Calculated properties

BaCrSb2 (I4/mmm) by WC => net magnetic moment μ 0.00 μB per atom
Ba$_2$ZrRuO$_6$ (barium zirconium ruthenium oxide) (Fm$\bar{3}$m) by HSE06 => net magnetic moment μ 0.20 μB per atom